DFT results

At the SevenNet-l3i5 (machine-learned potential) level, AgHfPd (P4/nmm) shows a heat of formation of -0.4 eV/atom. According to HSE06 hybrid DFT, BeCd₃TeS₃ (R3m) (in the unit cell of BeHg₃TeS₃) (remark: without LO-TO splitting) has a highest optical phonon frequency at Γ of 441 cm^-1.